Calculated properties

optB88-vdW predicts that Va_Co⁰ in Co2AuS4 (#141) (28-atom supercell) has a DOS within ~0.4 eV of E_F of 0.559 states/eV per atom.
r²SCAN predicts that Ti4Ni3PtGe4 (P-43m) has an enthalpy of formation of -0.79 eV/atom.
HSE06 predicts that Hg_S⁰ (site 1 of 4) in Hg2Zn5S4Se3 (#8) (relative to the pure elements, supercell of 42 atoms) (remark: doubtful: it includes the strain energy of another functional's geometry) has an E_f of 4.75 eV.
HSE06 gives a (001)-oriented film of Fe2Pd6Ag (ca. 8 Å thick, in the ordered crystal's own setting) a workfunction of 4.12 eV.
mBEEF gives Te_Se (site 1 of 3) in TaSn3S4Se4 (#6) (1 out of 8) (remark: doubtful: it includes the strain energy of another functional's geometry) a substitution energy E_sub of 0.40 eV.
HSE06 gives Mg6GaAl (#123) (remark: doubtful) a DOS within ~0.4 eV of E_F of 0.311 states/eV per atom.
HSE06 predicts that Pb2Sn2SeTe3 (#12) has a calculated bandgap energy of 0.55 eV.
HISS predicts that perovskite ZnGeO3 (#62) has a calculated widest band gap in the vicinity of the Fermi level of 5.115 eV and a calculated E_LUMO − E_HOMO of 5.115 eV.
HSEsol gives Va_Cl⁰ in SrTlSCl (#160) (28-atom supercell) a net spin magnetic moment per cell of 1 μ_B and a largest on-site spin moment of 0.026 μ_B.
PBEsol predicts that Al_In in Sc3Rh2In3 (#189) (1 out of 9) has a substitution energy E_sub of 0.06 eV.
HSE06 gives the matlockite-type TbOCl(100) surface (3.9 Å thick) an IP of 7.36 eV.
PET-OMAD-S (machine-learned potential) gives Al_Sc⁰ in ScAg3Al2 (#194) (relative to the pure elements, supercell of 36 atoms) an E_f of 1.63 eV.
r²SCAN gives the RuAl8(100) surface (#139) (12.6 Å thick) an average distance from each atom to its closest neighbor of 2.685 angstrom, a film thickness (nucleus to nucleus) of 11.08 angstrom and a shortest interatomic distance of 2.621 angstrom.
r²SCAN gives the Ti2CrCo(110) surface (#123) (10.4 Å thick) (remark: doubtful) a workfunction of 4.30 eV.
r²SCAN gives the RuCoCu2Al6(11-20) surface (#156) (8.2 Å thick) an E_surf of 1.70 J m-2.
TASK gives the Mg2SnSiP4(100) surface (#82) (14.5 Å thick) an E_vac − E_CBM of 3.32 eV.